Simulation summary

According to DFT-PBEsol, N incorporated on the O sublattice in A-site-ordered perovskite LaCr4Cu3O12 (site fraction 1/24) has a density of states within about 0.4 eV of the Fermi energy of 0.441 states/eV per atom, a spin polarization P close to the Fermi level of 58.37 %, a cell spin magnetic moment of 11.15 Bohr magnetons and a maximum atom-resolved spin moment of 1.748 Bohr magnetons.